amorphous InGaZnO4 cooled from the melt at 270 K/ps, O atom (bonded to 1 In, 1 Ga and 2 Zn; 2.79 Å from the defect) at interstitial H (charge -1; as H on metal; nearest metals Zn at 1.7 Å, Zn at 1.7 Å, Zn at 2.4 Å, Zn at 2.5 Å and Zn at 3.0 Å) by HSE06 on r²SCAN geometries (remark: such values missed their lab check; a learned potential made the glass; usually not the lowest form at this charge) → ¹⁷O C_Q 2.31 MHz